DFT results

## Mo(110)-(2×1)-O (θ = 1/2, 3-fold hollow sites), surface Mo atom (bonded to O and 10 Mo, and to C of the adsorbate; 0.9 Å below the adsorbate-free surface's top heavy atom) beside intact adsorbed AlMe3, surface coverage 0.89 nm⁻²
r²SCAN on r²SCAN+rVV10 geometries results
remark: at best metastable, as a reacted form is lower
ground-state Bader charge of Mo: 0.54 e
Bader charge on core-ionised Mo, counting the hole's positive charge: 0.10 e